Crystal & Space group & Case & Functional & Remark & Result \\
\hline
(110)-oriented palladium surface & Fm-3m, No. 225 & 5.5 Å film & PBEsol & - & density of states within about 0.2 eV of the Fermi level 2.238 states/eV per atom \\
CoPdNi & I4mm & (100) surface, 5.3 Å film & PBE & - & density of states within about 0.2 eV of the Fermi level 1.311 states/eV per atom; spin polarisation near the Fermi level -76.98 %; largest spin moment on one atom 1.995 μB \\
TaNb2C3 & I4/mmm & (001) surface, 20.2 Å film & r2SCAN & - & density of states within about 0.2 eV of the Fermi level 0.313 states/eV per atom \\
scandium monosulphide & - & (110) film, about 11 Å thick, with Lu for the outermost Sc & PBEsol & - & density of states within about 0.2 eV of the Fermi level 0.523 states/eV per atom \\
(100)-oriented ZrTa2C3 surface & P21/m, No. 11 & 11.1 Å film & r²SCAN+D3(BJ)-ATM & - & density of states within about 0.2 eV of the Fermi level 0.297 states/eV per atom \\
Fe3NiB2 & Fmm2 & - & PBEsol & - & density of states within about 0.2 eV of the Fermi level 0.754 states/eV per atom; spin polarisation near the Fermi level -19.54 %; largest spin moment on one atom 1.974 μB \\
(110)-oriented B2 HfCo surface & Pm-3m, No. 221 & 13.2 Å film & PBE & not the ground state; doubtful & density of states within about 0.2 eV of the Fermi level 0.777 states/eV per atom; spin polarisation near the Fermi level 5.96 %; largest spin moment on one atom 0.743 μB \\
CrCTe & Pmn21 & - & PBE & - & density of states within about 0.2 eV of the Fermi level 0.344 states/eV per atom; spin polarisation near the Fermi level 65.22 %; largest spin moment on one atom 2.337 μB \\
Al3Ag & Pm-3m & (111) surface, 4.7 Å film & PBE & doubtful & density of states within about 0.2 eV of the Fermi level 0.680 states/eV per atom \\
(010)-oriented Zr3RuW2Si3 surface & Amm2, No. 38 & 18.3 Å film & PBE & - & density of states within about 0.2 eV of the Fermi level 0.682 states/eV per atom \\
(110)-oriented half-Heusler MnCoSb surface & - & 10.3 Å film & PBE & - & density of states within about 0.2 eV of the Fermi level 0.790 states/eV per atom; spin polarisation near the Fermi level 55.69 %; largest spin moment on one atom 3.374 μB \\
BaSi & Cmcm & (100) surface, 9.9 Å film & r2SCAN & - & density of states within about 0.2 eV of the Fermi level 0.627 states/eV per atom \\